* rhombohedral SbScAl₂O₆ (R3): HSEsol calculated minimum vertical band gap 3.895 eV
* orthorhombic germanium(II) oxide (Cmc2₁): LDA calculated band gap 1.58 eV
* orthorhombic MgZnO₂ (Pmc2₁), ε_[100] = -2%, uniaxial: rigid-ion Morse (force field) (remark: without LO-TO splitting) maximum zone-center phonon frequency (no LO-TO splitting) 647 cm-1
* HgS (P3121): r2SCAN+D3(BJ) density of states N(E) averaged over approximately EF ± 0.2 eV 0.329 states/eV per atom
* ZnO (P42/mnm): HSE06@PBE calculated minimum vertical band gap 2.583 eV [experiment: ZnO (P63mc): band gap 3.25 eV]
* orthorhombic Co₂NiPt₂CuAl₆ (Pmm2): optB86b-vdW calculated band gap 0.00 eV
* hexagonal In₂GaAlO₆ (P6̄m2), ε_[0001] = +1%, uniaxial: PBE strain energy Es 0.633 meV per atom, uniaxial stress σ (positive in tension) 2.017 GPa
* vacancy-ordered double perovskite cesium hexachlorotellurate, ε_biax = +1% in the (001) plane: r2SCAN strain energy Es 0.391 meV per atom, average in-plane normal stress (+ tensile, − compressive) 0.182 GPa